Simulation summary

Within r2SCAN, Mg-doped 4H-SiC (P6₃mc, 3.0×10²¹ cm⁻³, 6.25% of C sites substituted) (periodic array of neutral dopants, site beside 4 Si (quasi-cubic), at the undoped r2SCAN lattice, site symmetry 1) (remark: not checked against measurements; the structure may be peculiar to so small a cell; another form is close in energy, and other methods may prefer it) is found to have a mean nearest-neighbor distance of Mg of 2.333 Å, a shortest nearest-neighbor distance of Mg of 2.208 Å, a longest nearest-neighbor distance of Mg of 2.689 Å, a displacement of Mg from the lattice site of 1.21 Å, a mean nearest-neighbor distance of the replaced atom in the undoped host of 1.887 Å and a mean linear lattice strain if the cell were freed of 1.369 %.
Within r2SCAN, an O atom (bonded to 2 Ga and 2 Zn; to 1 In, 1 Ga and 2 Zn without the defect; 2.49 Å from the defect) at an O vacancy (charge 0; the missing O was bonded to 2 Ga and 1 Zn; nearest metals Ga at 1.3 Å, Zn at 1.9 Å, Ga at 2.7 Å, Zn at 2.8 Å and In at 3.4 Å) in amorphous In-Ga-Zn-O (In:Ga:Zn = 2:1:2) (remark: such values missed their lab check; a learned potential made the glass; includes a lasting rearrangement of the glass) is found to have a quadrupole coupling C_Q of ¹⁷O of 3.63 MHz and a field-gradient asymmetry η of 0.40.
Mg on Si's site in RhSi in Pnma (rich limits set by the pure elements or spontaneous vacancies, ignoring other compounds) was studied in r2SCAN (remark: not checked against measurements), where its solution energy (Rh-rich, Mg from bulk Mg) equals -0.25 eV and its solution energy (Si-rich, Mg from bulk Mg) equals 1.45 eV.
Within r2SCAN+rVV10, polar orthorhombic (Pca21) Hf$_{0.5}$Zr$_{0.5}$O$_2$ with N on 3.12% of the anion sites and compensating vacancies on 1.56% of the O sites ((111) film with ε$_{xx}$ = ε$_{yy}$ = +2% in the film plane, one quasirandom Hf$_{16}$Zr$_{16}$O$_{61}$N$_2$ supercell, monodomain, index 1 for the long axis, index 3 for the polarization direction relative to fluorite) (remark: not checked against measurements) is found to have a piezoelectric constant d33,f of a clamped film (along its normal) of -0.55 pm/V.
Within rev-vdW-DF2, the dissociation of adsorbed H$_2$ into 2 H adatoms on Ir(111) at a Cp coverage of 1.2 nm⁻² (simulation cell of 1.61 nm² in the surface plane) (remark: this method missed its lab check on clean surfaces' barriers; the saddle is mainly another motion than the bond's breaking; the clean surface's cell may differ in width; the clean surface's value is doubtful) is found to have an energy of the transition state less that on the clean surface, both relative to the gas of 0.07 eV.
Within HSE06 + transition-state theory with r2SCAN prefactors, H interstitial in amorphous In-Ga-Sn-O (In:Ga:Sn = 4:1:1) (N = 155 atoms, sample 4) (remark: a learned potential made the glass; the activation energy is too high, to judge by measurements on In-Ga-Zn oxides) is found to have a log10 of the defect's diffusivity in cm²/s (charge +1, at 100 °C) of -21.0, a log10 of the defect's diffusivity in cm²/s (charge +1, at 200 °C) of -16.7, a log10 of the defect's diffusivity in cm²/s (charge +1, at 300 °C) of -13.9 and a log10 of the defect's diffusivity in cm²/s (charge +1, at 400 °C) of -12.0.
The calcium–gallium complex (Ca$_{Ga}$–Ga$_{i}$) in α-gallium(III) nitride (most stable geometry for each charge state) was studied in r2SCAN (remark: not checked against measurements), where its relaxation volume (charge 0) equals 29.9 Å³, its slope of the formation energy with tensile biaxial strain in the (001) plane (charge 0) equals -386 meV/%, its slope of the formation energy with tensile strain under uniaxial stress along [100] (charge 0, minimum over orientations) equals -183 meV/% and its slope of the formation energy with tensile strain under uniaxial stress along [100] (charge 0, maximum over orientations) equals -80 meV/%.
the reaction Al(CH3CH(CH2)CH3)2* → Al(CH3CH(CH2)CH3)* + CH3CH(CH2)CH3* on Al/Ru-terminated RuAl(110) was studied in optB88-vdW//rev-vdW-DF2 (remark: this method puts whole depositions too far uphill), where its reaction energy (each species adsorbed separately) equals -0.20 eV.
Within r2SCAN, interstitial iron diffusion in cubic Ni$_3$Si (trinickel silicide) in Pm$\bar{3}$m, no. 221 is found to have a Bader charge of Fe (in the lowest state) of 0.46 e, a magnetic moment of Fe (in the lowest state) of 2.79 μB, a relaxation volume (in the lowest state) of 21.2 Å³, a shortest Fe-Ni distance (in the lowest state) of 2.32 Å and a shortest Fe-Si distance (in the lowest state) of 2.56 Å.
an S-vacancy–2F complex near the interface of an amorphous HfO$_2$ overlayer on monolayer MoS$_2$ (distance to interface 1 = 1.5 Å, in 1L-MoS$_2$) was studied in TASK (remark: one site in one model; shallow levels aren't counted), where its stable charge with the Fermi level at the VBM of monolayer MoS2 equals 0.00 e and its stable charge with the Fermi level at the CBM of monolayer MoS2 equals -1 e.
Within HSE06 ΔSCF on r2SCAN+rVV10 geometries, a surface Al atom (bonded to 3 N, and to N of the adsorbate; 1.9 Å below the adsorbate-free surface's top heavy atom) beside intact adsorbed aniline on AlN(0001), with three F for every four top Al atoms (coverage 1.00 per nm²) (remark: its lab check passed, but had no case like this; the slab has an unscreened polarization field; the slab's own field lowers the top's lines by roughly 0.55 eV against the substrate's; its calibration, in a metal, may not carry over; a bond of the surface opens) is found to have a core-level Al 2p3/2 binding energy (from the vacuum level of the adsorbate-free surface, calibrated to one measured line) of 80.11 eV.
the reaction Ni(EtCp)2(g) + 2 SiH3CH3(g) → NiSi2(s) + 2 cyclo[C(CHCH3)CHCHCHCH](g) + 3 H2(g) + 2 CH4(g) was studied in r2SCAN+rVV10//rev-vdW-DF2 (remark: this method missed its lab check, putting depositions too far uphill), where its electronic reaction energy equals 0.11 eV, its reaction free energy with each gas at 1 bar (200 °C) equals -2.43 eV, its reaction free energy with each gas at 1 bar (300 °C) equals -2.90 eV and its reaction free energy with each gas at 1 bar (400 °C) equals -3.37 eV.